compound & space group & case & theory & remark & defect formation energy [eV] \\
\hline
NbTi2C3 & P-3m1 & neutral Ti vacancy, 24-atom cell, from the pure elements & DFT-PBEsol & - & 8.17 \\
Pb$_{2}$AlNaO$_{6}$ & R3, No. 146 & neutral aluminum-on-lead antisite defect (site 2 of 2), relative to the pure elements, supercell of 40 atoms & DFT-r2SCAN & - & -2.77 \\
Cu$_{6}$Pd$_{6}$Y & C2/m, No. 12 & neutral boron interstitial, relative to the pure elements, supercell of 26 atoms & MACE-MPA-0 (machine-learned potential) & - & 0.28 \\
Nb$_{6}$Ta$_{2}$AsP$_{7}$ & Pm, No. 6 & neutral vacant phosphorus site (site 2 of 7), relative to the pure elements, supercell of 32 atoms & OFR2 & doubtful: it includes the strain energy of another functional's geometry & 4.35 \\
InTi$_{3}$N & Cmmm, No. 65 & neutral indium-on-titanium antisite defect (15-fold site), relative to the pure elements, supercell of 30 atoms & DFT-PBEsol & - & 2.52 \\
Al$_{3}$Ga$_{2}$N$_{5}$ & R3m, No. 160 & neutral vacant nitrogen site (site 1 of 5), relative to the pure elements, supercell of 40 atoms & optB88-vdW & doubtful: it includes the strain energy of another functional's geometry & 3.83 \\
SnAuMg$_{4}$ & R-3m, No. 166 & neutral gold self-interstitial, relative to the pure elements, supercell of 24 atoms & DFT (LDA) & doubtful: it includes the strain energy of another functional's geometry & -0.91 \\
Sn3Pt2S8Se2 & P3m1 & neutral S vacancy (site 4 of 8), 60-atom cell, from the pure elements & rVV10 & - & 2.19 \\
Ta3Mo3C4 & P4mm & neutral Mo vacancy (site 1 of 3), 40-atom cell, from the pure elements & DFT-r2SCAN & - & 2.66 \\
Bi$_{3}$La$_{8}$Te$_{4}$Se & R-3m, No. 166 & neutral vacant lanthanum site (next to 3 Bi and 3 Te), relative to the pure elements, supercell of 32 atoms & DFT-r2SCAN & - & 2.38 \\
Al$_{3}$Pd$_{2}$IrY$_{3}$ & P31m, No. 157 & neutral aluminum-on-yttrium antisite defect, relative to the pure elements, supercell of 27 atoms & optB86b-vdW & doubtful: it includes the strain energy of another functional's geometry & 1.12 \\
Ni$_{3}$Pt$_{3}$Fe$_{2}$ & F222, No. 22 & neutral nickel-on-platinum antisite defect (next to 4 Fe, 4 Ni and 4 Pt), relative to the pure elements, supercell of 32 atoms & DFT-r2SCAN & - & 0.32 \\